Computed values

- interstitial O at the Σ23 (5 -14 3)/(-5 -13 6) asymmetric GB of bcc Mo, θ = 40.5°, site ranked 27 of 86 from the most stable by a learned potential, 0.66 solute atoms per nm²: r2SCAN meta-GGA smallest distance between an oxygen atom and any molybdenum atom 2.06 Å, oxygen solute charge by Bader partitioning -1.25 e, volume of the Voronoi polyhedron around the O solute 11.2 Å3